[r2SCAN+rVV10 on r2SCAN geometries] reconstructed clean β-Si3N4(0001), one impact of a neutral 75 eV Ar atom, incident along the normal, aimed at a point 0.1 Å from the highest Si atom, on a line that passes 0.10 Å from Si 0.6 Å below the top and 1.66 Å from N at the top, slab at 0 K, at the moment of the greatest force on the projectile (remark: not checked against measurements; one trajectory, not a mean): potential energy (relative to the slab at rest and the projectile far away) = 37.29 eV
[r2SCAN] H-covered Si(110) with one H adsorbed on each first-layer Si atom, one impact of a neutral 25 eV Ar atom, normal incidence, impact parameter 1.30 Å to H (1.2 Å above the top) and 1.31 Å to Si (at the top), slab at 0 K, at the instant of peak force on the projectile (remark: not checked against measurements; one trajectory, not a mean): potential energy (relative to the slab at rest and the projectile far away) = 15.15 eV
[PBEsol on r2SCAN geometries] amorphous SiO2 with 1.4 free OH groups per nm², one impact of a neutral 25 eV Ne atom, impacting along the normal, in-plane distances 0.34 Å from O (0.6 Å below the top) and 1.46 Å from Si (1.2 Å below the top), at 0 K, when the force on the projectile peaks (remark: not checked against measurements; one trajectory, not a mean; a learned potential made the glass): potential energy (relative to the slab at rest and the projectile far away) = 11.00 eV
[HSE06 on r2SCAN geometries] WS2 in the monolayer limit, one impact of a neutral 15 eV Ar atom, incident along the normal, aimed at a point 0.1 Å from the highest W atom, on a line that passes 1.77 Å from S at the top and 1.80 Å from S at the top, slab at 0 K, at the moment of the greatest force on the projectile (remark: not checked against measurements; one trajectory, not a mean): potential energy (relative to the slab at rest and the projectile far away) = 9.25 eV
[PBEsol on r2SCAN geometries] bare TiN(100), one impact of a neutral 50 eV Ar atom, incident at 75° from the normal, on a line that passes 1.63 Å from N at the top and 1.45 Å from Ti 0.2 Å below the top, slab at 0 K, at the moment of the greatest force on the projectile (remark: not checked against measurements; one trajectory, not a mean): potential energy (relative to the slab at rest and the projectile far away) = 3.24 eV
[PBEsol on r2SCAN geometries] hydroxylated monoclinic HfO2 (-111) with terminal and bridging OH densities of 2.3 and 2.3 nm⁻², after substitution of Cl for OH at 3.1 nm⁻², one impact of a neutral 25 eV Ar atom, impacting along the normal, in-plane distances 0.33 Å from Hf (1.4 Å below the top) and 1.66 Å from O (0.9 Å below the top), at 0 K, when the force on the projectile peaks (remark: not checked against measurements; one trajectory, not a mean): potential energy (relative to the slab at rest and the projectile far away) = 19.84 eV
[RPBE on r2SCAN geometries] isolated h-BN monolayer, one impact of a neutral 25 eV Xe atom, incident along the normal, on a line that passes 0.71 Å from B at the top and 0.73 Å from N at the top, slab at 0 K, at the moment of the greatest force on the projectile (remark: not checked against measurements; one trajectory, not a mean): potential energy (relative to the slab at rest and the projectile far away) = 8.27 eV